Calculated properties

Compound & Case & Theory & Remark & Stable charge state throughout the Si band gap [e] \\
\hline
V_Si(H)_4 complex in the near-interface region of Si₂N₂O on Si(001) & 3.5 Å from interface 1 on the Si side & HSE06 & one site in one model; shallow levels aren't counted & 0.00 \\
Si dangling bond (backed by three O) with added H near the interface of SiO2 on Si(001) under 1.5% biaxial compression & z = 3.3 Å into amorphous SiO₂, with z = 0 at interface 2 & HSE06 & one site in one model; shallow levels aren't counted; a lower structure may be missing & 0.00 \\
B replacing one Si atom near the interface of the Si₄O₅N₂/Si(001) stack after H addition & 1.1 Å from interface 1 on the Si side & TASK & one site in one model; shallow levels aren't counted & 0.00 \\
Si dangling bond (backed by two Si and one O) with added NH2 near the interface of HfO2/SiO2 on Si(001) & depth 0.5 Å in the Si, lower (001) face against SiO₂, interface 4 & HISS & one site in one model; shallow levels aren't counted; a lower structure may be missing; its depth differs with its charge & 0.00 \\
O vacancy near the interfaces of Hf₀.₅Zr₀.₅O₂ over SiO₂ on Si(001) & 4.6 Å into the amorphous Hf0.5Zr0.5O2 from interface 2, the first interface of SiO2 with Hf0.5Zr0.5O2, at a site bonded to 2 Hf + 1 Zr & HSE06 & one site in one model; shallow levels aren't counted; a lower structure may be missing & 2 \\
a Si dangling bond (backed by three Si) with added O near the interface of HfO2 on Si(001) & 0.7 Å into the Si from interface 2, the lower (001) face of Si against HfO2 & HISS & one site in one model; shallow levels aren't counted; a lower structure may be missing; the passivant also bonds to other atoms & -1 \\
near-interface C_Si in the Si₃N₄/Si(001) system & 3.8 Å from interface 1 on the Si side & HSE06 & one site in one model; shallow levels aren't counted & 0.00 \\